Simulation summary

## non-crystalline In-Ga oxide of metal composition In:Ga = 2:1, O atom (bonded to 2 In and 2 Ga; 3.99 Å from the defect) at interstitial H (charge -1; as a hydroxyl; nearest metals In at 2.6 Å, In at 2.6 Å, In at 2.6 Å, Ga at 2.8 Å and In at 2.9 Å)
HSE06 on r²SCAN geometries results
remark: such values missed their lab check; a learned potential made the glass; it may ionize in a larger cell; metals trap two of the electrons, and in HSE06 such forms are almost never as stable as charge +1
¹⁷O quadrupolar coupling constant C_Q: 2.42 MHz

## the reaction (MeCp)* → cyclo[C(CH2)CHCHCHCH]* + H* on Hf/N-terminated HfN(100)
harmonic transition-state theory on RPBE//rev-vdW-DF2 results
base-10 logarithm of the forward reaction rate constant in s⁻¹ at 200 °C: 0.1
base-10 logarithm of the forward reaction rate constant in s⁻¹ at 300 °C: 2.2
base-10 logarithm of the forward reaction rate constant in s⁻¹ at 400 °C: 3.7
log10 k$_b$ (s⁻¹ per site, unit coverages) at 300 °C: -1.4

## monoclinic HfO$_2$, complex formed by a substitutional C impurity at the O site and a substitutional Sn impurity at the Hf site ($\mathrm{C_{O}}$–$\mathrm{Sn_{Hf}}$), O site in a shell of 4 Hf, mean radius 2.20 Å, charge states -1 and -2 with net moments of 1 μB and 0 μB respectively
HISS + one-dimensional multiphonon theory with HSE06 coupling results
remark: one charge is never the lowest (negative U); such values missed their lab check badly, and real capture can be far faster
electron-capture cross section of the -1 charge state at 300 K, direct multiphonon process: 1.8e-24 cm²

## post-reaction complex for the gas-phase ligand metathesis In(CH$_3$)$_3$ + SnCl$_4$ → In(CH$_3$)$_2$Cl + Sn(CH$_3$)Cl$_3$, multiplicity = 1
ωB97X-D3(BJ) results
relative entropy at 298 K and 1 bar (vs. separated reactants): -164.0 J/(mol K)
In–Cl distance for the extra bond between the two reactants: 2.67 Å
MBO of the extra In–Cl bond between the two reactants: 0.35
Hirshfeld charge of the first reactant fragment: 0.24 e

## non-polar orthorhombic (Pbcn) Hf0.75Zr0.25O2 with Mg on 6.25% of the cation sites and compensating vacancies on 3.12% of the O sites, stress-free, one quasi-random Hf23Zr7Mg2O62 cell
HSE06 on r²SCAN+rVV10 geometries results
remark: not checked against measurements
energy relative to the polar orthorhombic Pca2_1 phase: 41.5 meV per formula unit

## hexagonal La$_2$O$_3$ in P$\bar{3}$m1, complex formed by a substitutional Al impurity at the La site and a substitutional N impurity at the O site ($\mathrm{Al_{La}}$–$\mathrm{N_{O}}$), charge +2, spin 1/2, on the O site with 4 La at a mean 2.39 Å, about C1 symmetry, nucleus: O with 1 N at 1.37 Å and 5 La at 2.70 to 3.11 Å, 1.37 Å from the atom with the most spin
PBEsol on HSE06 geometries results
¹⁷O A$_{iso}$: -11.6 MHz
anisotropic ¹⁷O hyperfine coupling constant b (A∥ = a + 2b): -43.0 MHz
¹⁷O NQCC: -10.1 MHz
net unpaired spin inside the atomic Voronoi polyhedron: 0.264 electrons

## amorphous indium gallium zinc oxide with an atomic ratio of In:Ga:Zn = 3:1:1, O atom (bonded to 3 In and 1 Zn; 2.34 Å from the defect) at an O vacancy holding one H (charge +1; as H on metal; the missing O was bonded to 2 In, 1 Ga and 1 Zn; nearest metals Ga at 1.8 Å, Zn at 2.3 Å, In at 2.6 Å, In at 2.9 Å and In at 3.1 Å)
LAK on r²SCAN geometries results
remark: such values missed their lab check; a learned potential made the glass
¹⁷O quadrupolar coupling constant C_Q: 3.92 MHz

## dissociation of adsorbed Al(CH$_3$)$_3$F into adsorbed Al(CH$_3$)$_3$ and F on the Al/Ru-terminated RuAl(110) surface
harmonic transition-state theory on RPBE//rev-vdW-DF2 results
remark: a bond is so stretched that an adsorbate may be little more than its pieces; only an estimate, as no saddle converged
base-10 logarithm of the forward reaction rate constant in s⁻¹ at 200 °C: 10.8
base-10 logarithm of the forward reaction rate constant in s⁻¹ at 300 °C: 11.1
base-10 logarithm of the forward reaction rate constant in s⁻¹ at 400 °C: 11.4